1. tetragonal cobalt monoboride (I4_1/amd): PBEsol+DMFT max. long-lived d moment (PM state) 0.173 μ_B, maximum equal-time d-shell moment 1.413 μ_B
2. monoclinic F2Mo3N16Sc15 (C2), intermediate defect pair: PBEsol+DMFT max. long-lived d moment (PM state) 0.776 μ_B, maximum equal-time d-shell moment 1.822 μ_B
3. trigonal Co2NiRh (P3m1): PBEsol+DMFT max. long-lived d moment (PM state) 0.860 μ_B, maximum equal-time d-shell moment 1.659 μ_B, mass enhancement factor 2.136
4. tetragonal AlInIr6 (P4/mmm), cobalt atom occupying an iridium lattice site (Co_Ir) (next to 4 In and 8 Ir), sublattice concentration 1/24: PBEsol+DMFT max. long-lived d moment (PM state) 0.889 μ_B, maximum equal-time d-shell moment 1.641 μ_B
5. monoclinic As2BaMnO8 (C2/m): PBEsol+DMFT (remark: not the ground state) max. long-lived d moment (PM state) 2.953 μ_B, maximum equal-time d-shell moment 3.148 μ_B
6. monoclinic Hf2N6TiZr3 (C2/m), tantalum atom occupying a hafnium lattice site (Ta_Hf), sublattice concentration 1/6: PBEsol+DMFT max. long-lived d moment (PM state) 0.131 μ_B, maximum equal-time d-shell moment 1.428 μ_B
7. tetragonal Al4AuCo4CuIr2Mn4 (I-42m): PBEsol+DMFT max. long-lived d moment (PM state) 3.564 μ_B, maximum equal-time d-shell moment 3.719 μ_B
8. TiRhCo4 (F-43m): PBEsol+DMFT max. long-lived d moment (PM state) 0.620 μ_B, maximum equal-time d-shell moment 1.605 μ_B